[rev-vdW-DF2] dissociation of adsorbed TiHCl into adsorbed TiCl and H on the N/Ti-terminated TiN(100) surface (remark: this method missed its lab check; the saddle has no imaginary mode on a rigid slab): activation barrier relative to the adsorbed reactant = 1.56 eV
[r2SCAN+rVV10//rev-vdW-DF2] bond scission of adsorbed BHBr that gives BH* and Br* on molybdenum (321) (remark: the same calculation in rev-vdW-DF2 missed its lab check): activation barrier relative to the adsorbed reactant = 0.03 eV
[RPBE//rev-vdW-DF2] SiBr₂CH₃_ads → SiBrCH₃_ads + Br_ads on silicon-terminated TiSi₂(111) with the C54 structure: activation barrier relative to the adsorbed reactant = 0.02 eV
[RPBE//rev-vdW-DF2] bond scission of adsorbed C₂H₆ that gives C₂H₅* and H* on iridium (211) (remark: the reactant is unbound in this method, so this means little): activation barrier relative to the adsorbed reactant = 0.33 eV
[optB88-vdW//rev-vdW-DF2] the reaction Hf(N(CH3)2)2(NH)* → Hf(N(CH3)2)2* + NH* on Hf/N-terminated HfN(100) (remark: the same calculation in rev-vdW-DF2 missed its lab check; the program warned about an electronic state): activation barrier relative to the adsorbed reactant = 1.95 eV
[optB88-vdW//rev-vdW-DF2] the reaction Al(CH3)Cl2* → AlCl2* + CH3* on Al-terminated Al3Ti(110) (remark: the same calculation in rev-vdW-DF2 missed its lab check; the top lies below the separated reactants or products): activation barrier relative to the adsorbed reactant = 0.36 eV, E_TS − E(gas-phase reactant) = -1.40 eV
[rev-vdW-DF2] bond scission of adsorbed CCHC(C)CH(C)O that gives CCHC(C)CHC* and O* on ruthenium (10-11) (remark: this method missed its lab check): activation barrier relative to the adsorbed reactant = 0.24 eV
[optB88-vdW//rev-vdW-DF2] RhH* → Rh* + H* on Rh(111) (remark: the same calculation in rev-vdW-DF2 missed its lab check): activation barrier relative to the adsorbed reactant = 0.26 eV
[r2SCAN+rVV10//rev-vdW-DF2] reaction Mo((CH3)3CN)2(N(CH3)2)(NH3)* → Mo((CH3)3CN)2(N(CH3)2)(NH2)* + H* on Mo/N-terminated β-Mo2N(001) (remark: the same calculation in rev-vdW-DF2 missed its lab check; the program warned about an electronic state; only an estimate, as no saddle converged): activation barrier relative to the adsorbed reactant = 0.52 eV
[rev-vdW-DF2] decomposition of adsorbed Si(CH₃)₃ to adsorbed Si(CH₃)₂ and adsorbed CH₃ on the W(110) surface (remark: this method missed its lab check): activation barrier relative to the adsorbed reactant = 0.48 eV
[optB88-vdW//rev-vdW-DF2] O-loss step CH₂C(O)CHC(CH₂)O* → CH₂CCHC(CH₂)O* + O* on the ScSi(010) slab (Sc/Si-terminated, bulk cell edges c < a < b) (remark: the same calculation in rev-vdW-DF2 missed its lab check): activation barrier relative to the adsorbed reactant = 1.60 eV
[RPBE//rev-vdW-DF2] Cl elimination from adsorbed cyclo[CH(SiCl₂)CHCHCHCH] to adsorbed cyclo[CH(SiCl)CHCHCHCH] plus adsorbed Cl on the Si-terminated CoSi₂(111) surface: activation barrier relative to the adsorbed reactant = 0.26 eV